Computed values

- ThFe2Ge2 (I4/mmm): DFT (PBEsol) cell length a 4.074 Å, lattice parameter c 9.737 Å [experimental value: a = 4.098, c = 10.222 Å (ThCr2Si2 type)]
- As1 Ga4 P2 Sb1 (P222₁), C_{P} (site 1 of 2), 1 out of 8: r2SCAN meta-GGA cell length a 5.652 Å, unit-cell edge length b 11.20 Å, lattice parameter c 5.598 Å, average distance from the dopant site to its 4 nearest neighbors 2.041 Å, per-atom volume change ΔV/V0 -3.062 %